DFT results

tetragonal ZrSiO4 (space group I41/amd, tetragonal), interstitial Al (Al(i)) diffusion, path: the lowest for long-range travel along one line, charge +3; DFT-PBEsol (remark: not checked against measurements); lowest principal value of the saddle's elastic dipole less the ground state's orientation average (positive if it expands the crystal) 0.3 eV; middle principal value of the saddle's elastic dipole less the ground state's orientation average (positive if it expands the crystal) 3.8 eV; highest principal value of the saddle's elastic dipole less the ground state's orientation average (positive if it expands the crystal) 4.6 eV
zinc-blende InP (space group F-43m), Y migration by the vacancy mechanism, path: the lowest for long-range travel, on In's site, paired with a vacancy of In, charge -3; DFT-HSE06 (remark: a rival form or path lies close; the same calculation in r2SCAN missed its lab check); lowest principal value of the saddle's elastic dipole less the ground state's orientation average (positive if it expands the crystal) -6.4 eV; middle principal value of the saddle's elastic dipole less the ground state's orientation average (positive if it expands the crystal) 0.5 eV; highest principal value of the saddle's elastic dipole less the ground state's orientation average (positive if it expands the crystal) 3.3 eV
hexagonal La2O3, interstitial S (S(i)) diffusion, path: the lowest for long-range travel within one plane, charge +2; DFT-r2SCAN (remark: a rival form or path lies close; not checked against measurements); lowest principal value of the saddle's elastic dipole less the ground state's orientation average (positive if it expands the crystal) -7.5 eV; middle principal value of the saddle's elastic dipole less the ground state's orientation average (positive if it expands the crystal) 4.4 eV; highest principal value of the saddle's elastic dipole less the ground state's orientation average (positive if it expands the crystal) 20.8 eV
cubic Pt (space group Fm-3m, cubic), vacancy-assisted diffusion of substitutional Au on Pt sites, path: the lowest for long-range travel; DFT-PBEsol (remark: a rival form or path lies close; this method missed its lab check); lowest principal value of the saddle's elastic dipole less the ground state's orientation average (positive if it expands the crystal) -0.6 eV; middle principal value of the saddle's elastic dipole less the ground state's orientation average (positive if it expands the crystal) 2.8 eV; highest principal value of the saddle's elastic dipole less the ground state's orientation average (positive if it expands the crystal) 11.1 eV
zinc-blende AlAs (space group F-43m), In migration by the vacancy mechanism, path: the lowest for long-range travel, on Al's site, paired with a vacancy of Al, charge -3; DFT-HSE06 (remark: a rival form or path lies close; not checked against measurements); lowest principal value of the saddle's elastic dipole less the ground state's orientation average (positive if it expands the crystal) -5.8 eV; middle principal value of the saddle's elastic dipole less the ground state's orientation average (positive if it expands the crystal) -1.8 eV; highest principal value of the saddle's elastic dipole less the ground state's orientation average (positive if it expands the crystal) 3.3 eV
wurtzite BeO, interstitial Ar (Ar(i)) diffusion, path: the lowest for long-range travel, charge 0; DFT-HSE06 (remark: a rival form or path lies close; not checked against measurements); lowest principal value of the saddle's elastic dipole less the ground state's orientation average (positive if it expands the crystal) -23.1 eV; middle principal value of the saddle's elastic dipole less the ground state's orientation average (positive if it expands the crystal) 1.1 eV; highest principal value of the saddle's elastic dipole less the ground state's orientation average (positive if it expands the crystal) 18.8 eV
argutite (GeO2), interstitial Zn (Zn(i)) diffusion, path: the lowest for long-range travel along one line, charge +2; DFT-HSE06 (remark: not checked against measurements); lowest principal value of the saddle's elastic dipole less the ground state's orientation average (positive if it expands the crystal) 0.3 eV; middle principal value of the saddle's elastic dipole less the ground state's orientation average (positive if it expands the crystal) 0.3 eV; highest principal value of the saddle's elastic dipole less the ground state's orientation average (positive if it expands the crystal) 0.7 eV
rock salt ZrN (space group Fm-3m, cubic), vacancy-assisted diffusion of substitutional Ni on Zr sites, path: the lowest for long-range travel; DFT-PBEsol (remark: a rival form or path lies close; not checked against measurements); lowest principal value of the saddle's elastic dipole less the ground state's orientation average (positive if it expands the crystal) 1.8 eV; middle principal value of the saddle's elastic dipole less the ground state's orientation average (positive if it expands the crystal) 5.8 eV; highest principal value of the saddle's elastic dipole less the ground state's orientation average (positive if it expands the crystal) 17.6 eV
BN (space group F-43m), La migration by the vacancy mechanism, path: the lowest for long-range travel, on B's site, paired with a vacancy of B, charge -3; DFT-HSE06 (remark: not checked against measurements); lowest principal value of the saddle's elastic dipole less the ground state's orientation average (positive if it expands the crystal) -20.0 eV; middle principal value of the saddle's elastic dipole less the ground state's orientation average (positive if it expands the crystal) 1.9 eV; highest principal value of the saddle's elastic dipole less the ground state's orientation average (positive if it expands the crystal) 20.0 eV
rhombohedral LaAlO3 (space group R-3c), Ge migration by the interstitial mechanism, path: the lowest for long-range travel along one line, charge +4; DFT-r2SCAN (remark: rough, as the host's stress is far from linear; a rival form or path lies close; not checked against measurements); lowest principal value of the saddle's elastic dipole less the ground state's orientation average (positive if it expands the crystal) -3.4 eV; middle principal value of the saddle's elastic dipole less the ground state's orientation average (positive if it expands the crystal) -1.3 eV; highest principal value of the saddle's elastic dipole less the ground state's orientation average (positive if it expands the crystal) 24.2 eV
cubic BAs, interstitial Ta (Ta(i)) diffusion, path: the lowest for long-range travel, charge 0; DFT-r2SCAN (remark: a rival form or path lies close; not checked against measurements); lowest principal value of the saddle's elastic dipole less the ground state's orientation average (positive if it expands the crystal) -8.6 eV; middle principal value of the saddle's elastic dipole less the ground state's orientation average (positive if it expands the crystal) -2.1 eV; highest principal value of the saddle's elastic dipole less the ground state's orientation average (positive if it expands the crystal) 31.6 eV